Calculated properties

Formula; Space group; Case; Method; Remark; Result
reaction Mo(N(CH3)2)4* → Mo(CH3NCH2)(N(CH3)2)3* + H* on Mo/Si-terminated tetragonal MoSi2(110); -; -; RPBE//rev-vdW-DF2; -; "forward activation barrier from the adsorbed reactant 0.69 eV; saddle-point energy with respect to the gaseous reactant 0.08 eV"
interstitial H in amorphous SnO2; -; 156-atom sample no. 4, Fermi level at the conduction band minimum, against ½H2; HSE06; "a learned potential made the glass; not checked against measurements"; "lowest defect formation energy over all sites, charge state +1 -1.97 eV; minimum E_form over sites (q = -1, non-hydride structures omitted at q = -1) 0.44 eV"
a-SiBCN (8 at.% H, Si28B24N54C8H10 supercell); -; reaction B-C + HBr → B-Br + H-C of one molecule with one B-C bond, at one 1.63 Å bond picked for a low transition state, with the attacked B bonded to 2 N and 1 C, and the leaving C to 3 B and 1 Si at angles of 99°, 117° and 120° to the bond, in the product; r2SCAN+rVV10; "the glass is a bond-switching model; the molecule splits at another bond first"; "interatomic distance from the attacked B center to the leaving-group C 2.87 Å; separation between the B under attack and the incoming molecule's Br 1.97 Å; Br(molecule)–H(transferred) distance 2.84 Å; distance between the leaving-group carbon and the transferring hydrogen 1.10 Å"
amorphous indium-zinc oxide (1:1 In:Zn); -; "O atom (bonded to 2 In and 2 Zn; 3.11 Å from the defect) at an O vacancy holding one H (charge +1; as H on metal; the missing O was bonded to 1 In and 2 Zn; nearest metals Zn at 1.7 Å, Zn at 1.9 Å, In at 2.2 Å, Zn at 3.3 Å and Zn at 3.5 Å)"; r2SCAN; "such values missed their lab check; a learned potential made the glass"; "nuclear quadrupole coupling constant C_Q of ¹⁷O 1.24 MHz; electric field gradient asymmetry parameter 0.58"
O monovacancy near the interface of ZnO(11-20) capped with amorphous Al2O3; -; 5.5 Å into the ZnO from interface 1, total charge 0, reaction: the O vacancy + H2 → 2 H on its cations; r2SCAN; "one path at one site in one model; not checked against measurements"; "relative energy of the initial state (zero: separated neutral site and H2 gas molecule) 1.74 eV; transition-state energy, ETS, with the bare neutral site and H2 in the gas phase as the energy zero 2.19 eV; EFS relative to neutral site + H2(g) 0.68 eV"
ligand dissociation Co(CH3N(CH3)CH2CHN(CH3)CH3)Cl2* → CoCl2* + CH3N(CH3)CH2CHN(CH3)CH3* on the (0001) facet of Co; -; -; optB88-vdW//rev-vdW-DF2; this method puts whole depositions too far uphill; reaction energy with each species adsorbed separately -0.65 eV
p(2×1)-O/W(110) (0.5 ML, threefold hollow); -; "Hf atom (in Cl3Hf; bonded to 3 Cl, and to 2 O and W of the surface) of the adsorbed product of the step HfCl4 → HfCl3* + Cl*, surface concentration Γ = 0.88 nm⁻²"; RPBE ΔSCF on r2SCAN+rVV10 geometries; "its lab check passed, but had no case like this; its calibration, in a metal, may not carry over; the product may have lower forms; less sure for a transition metal in a compound"; Hf 4f7/2 binding energy (referenced to the Fermi level, calibrated to one measured line) 16.20 eV
Ruddlesden-Popper Sr4Ti3O10 with 1 La for Sr and 1 Na for Sr in 2 formula units; -; lowest arrangement found, stress-free, space group P1; DD-PBE0 on r2SCAN+rVV10 geometries; "not checked against measurements; the Ruddlesden-Popper cell can't hold tilts that may lower it"; calculated bandgap energy 3.61 eV
clean monoclinic HfO2(001) surface; -; "surface O atom (bonded to 2 Hf, and to Si of the adsorbate; 0.3 Å above the adsorbate-free surface's top heavy atom) beside reacted Si2Cl6 (split into Cl4Si2 (on O) and 2 × Cl (on Hf)), surface concentration Γ = 0.95 nm⁻²"; HSE06 ΔSCF on r2SCAN+rVV10 geometries; "its lab check passed, but had no case like this; the surface is metastable, as it has a lower form; other products may be lower"; "O 1s core-level binding energy (CLBE, from the surface's pre-adsorption vacuum level, aligned to one measured peak) 536.67 eV; EB(O 1s) − EB(substrate O 1s) 0.62 eV"
gaseous PtBr3; -; name: platinum tribromide; binary-encounter-Bethe (BEB) theory on G0W0 levels//ωB97X-D3(BJ); not checked against measurements; "total ionisation cross section σ_ion for 10 eV electrons 0.0182 Å²; total ionisation cross section σ_ion for 12 eV electrons 1.14 Å²; total ionisation cross section σ_ion for 15 eV electrons 4.21 Å²; total ionisation cross section σ_ion for 20 eV electrons 8.94 Å²; total ionisation cross section σ_ion for 30 eV electrons 14.6 Å²; total ionisation cross section σ_ion for 50 eV electrons 18.6 Å²"
diamond cubic Si; Fd-3m, No. 227; Bi_Si-Au_Si, charge -1, spin 1/2, about C1 symmetry, nucleus: Si with 3 Si at 2.32 Å and 1 Au at 2.35 Å, 4.13 Å from the atom with the most spin; HSE06; "rough, as it's sensitive to the k-mesh; the isotropic part lacks core polarization"; "Si-29 contact hyperfine constant 22.7 MHz; ²⁹Si dipolar hyperfine coupling T (A∥ = a_iso + 2T) 0.58 MHz"
h-BN; -; Mg_B-C_N, at the measured lattice, charge +1, spin 1/2, about Cs symmetry, nucleus: B with 3 N at 1.44 to 1.45 Å, 1.44 Å from the atom with the most spin, mean of 2 alike; r2SCAN on HSE06 geometries; -; "boron-11 quadrupole coupling constant (QCC) 3.70 MHz; net unpaired spin inside the atomic Voronoi polyhedron 0.003 electrons"
amorphous InGaZnO4 with a surface OH density of 6.9 nm⁻²; -; "band of the O-H stretch of OH bonded to Ga (one mode per cell) at the reacting site before the step O-Si(SiCl3)Cl2* + H2O → O-Si(SiCl3)Cl(OH)* + HCl (earlier: Si2Cl6 binds at O-H and loses Cl as HCl; SiCl3 = trichlorosilyl), cell area 1.2 nm²"; r2SCAN+rVV10; one small patch, and a learned potential made the glass; "average length of the bonds undergoing the stretching vibration 0.963 Å; Cartesian harmonic force constant k coupling the two atoms along their bond 49.6 eV/Å²"
InF3(01-12); -; "ligand transfer F* + BCl3 → Cl* + BFCl2, which hands Cl to a top In atom (originally bonded to 6 F; already with 2 Cl in place of as many F), 1.17 nm² cell"; r2SCAN+rVV10; "this method missed its lab check on barriers; the saddle may be that of another motion"; "E(TS) − E(adsorbed state) 0.91 eV; energy of the TS referenced to the separated reactants -0.43 eV; reverse barrier (from the adsorbed state) 1.12 eV"
the third intermediate in the aqueous cleavage of the Si-N bond of Si(NH2)2(OH)-NHSiH3 (a cluster model of silicon nitride) by acid hydrolysis with H3O⁺; -; "1 further explicit water, etchant at 1 mol/L, associative path; at this point: adduct"; ωB97M-V/SMD//B3LYP-D4; -; "Wiberg bond index of the Si–N bond to the leaving group 0.42; IAO charge on the central Si atom 1.78 e; IAO partial charge of the leaving nitrogen atom -0.93 e"
gas-phase ion-pair formation e⁻ + Ti(OMe)3(OSiMe3) → Ti(OMe)2(OSiMe3)⁺ + OCH3⁻ + e⁻; -; -; r2SCAN-D4//ωB97X-D3(BJ); not checked against measurements; Eth (thermochemical, 0 K) 9.06 eV
additional Br atom in a-Ta2N; -; gas-phase Br2 in equilibrium with the half-filled most stable site, ideal-gas approximation, mean over simulation cells; PBEsol on rescaled r2SCAN geometries; "not checked against measurements; a cell of the glass isn't fully settled; a most stable site has a host atom moved to another place, and a lower one may have been missed; a site's energy may be too low, if the glass itself settled; a learned potential made the glass"; "log10 of the gas pressure in bar at 25 °C 10.3; log10 of the gas pressure in bar at 100 °C 10.2; log10 of the gas pressure in bar at 400 °C 9.7"
HF2⁻ attack on an Y(OH)2(H2O)-OY(OH)2(H2O) cluster representing Y2O3 with Y–O bond rupture in aqueous medium; -; 1 M etchant, 3 more waters treated explicitly, bond from the metal to the incoming group forms first; PBE0-D3(BJ)/SMD//B3LYP-D4; "this method missed its lab check; the metal has fewer neighbors than in many solids, so may react far more easily than its film; the metal may hold too few waters; ωB97M-V's barriers on metals are below measured ones; forms with a further bridge, which can be much lower, were left out"; "Gibbs energy of activation at 25 °C taken as the largest increase from the reactants or any preceding minimum 30.6 kJ mol⁻¹; log10 k (Eyring, per bond, k in s⁻¹, 25 °C, 1 M etchant) 7.4"
thermal ALD of CoSi2 on Co/Si-terminated CoSi2(110) from Co(Me-amd)2, then SiCl4, then H2; -; doses: 10 Pa for 2 s then 100 Pa for 10 s then 100 Pa for 10 s, with 5 s purges, Me-amd: N,N'-dimethylacetamidinate; a mean-field microkinetic model on rev-vdW-DF2 (worse than guessing on published processes); "this model missed its lab check; the model has no sink for the precursor's carbon, so any that stays limits growth; self-limited growth, off the film's composition, with solid Si3N4 favoured"; "net Co gain per ALD cycle at a substrate temperature of 200 °C 0.48 atoms/nm²; net Si gain per ALD cycle at a substrate temperature of 200 °C 0.48 atoms/nm²"
gaseous PH2F; -; name: fluorophosphine; G0W0@ωB97X-D3(BJ)//ωB97X-D3(BJ); not checked against measurements; "binding energy of occupied level 6, counted from the highest, with levels of like energy grouped 21.5 eV; binding energy of occupied level 7, counted from the highest, with levels of like energy grouped 37.6 eV"
reaction Al(CH3CH(CH2)CH3)2(N(CH3)2)* → Al(CH3CH(CH2)CH3)(N(CH3)2)* + CH3CH(CH2)CH3* on Al-terminated D023-ZrAl3(110); -; -; RPBE//rev-vdW-DF2; this method puts whole depositions too far uphill; reaction energy with each species adsorbed separately -0.57 eV
bilayer of GaSe-type Ga2SSe (Se-Ga-Ga-S from the bottom) on ZrS2 in AbC CbbC stacking; -; stacking written from the bottom layer up, anion sites capitalized, lattice mismatch fully accommodated by strain; HSE06-D3(BJ) on r2SCAN+rVV10 geometries; not checked against measurements; potential step (top vacuum minus bottom vacuum) -111.3 mV
an O vacancy with added 2 H near the interface of SiO2 on the polar faces of 4H-SiC (model 3); -; 0.8 Å into the amorphous SiO2 from interface 1, the Si face, (0001), of 4H-SiC against SiO2; HSE06; "one site in one model; this method missed its lab check"; a_iso (29Si, atom with the most spin, q = -1) -561.6 MHz
shorted metal-insulator-metal capacitor with WSi2(110) electrodes and a wurtzite Al0.86B0.14N(0001) dielectric; -; 8 cation planes thick, ordered alloy with zigzag chains of the rarer cation, tetragonal WSi2 strained to fit the film, single domain, at the interface that the polarization points away from; r2SCAN+rVV10; "not checked against measurements; an interface reacted"; "density of atomic contacts across the interface between film-side Al and electrode-side W 7.2 per nm²; smallest interatomic separation between film-side Al and electrode-side W 2.80 Å; average length of interfacial contacts between Al atoms of the film and W atoms of the electrode 3.13 Å"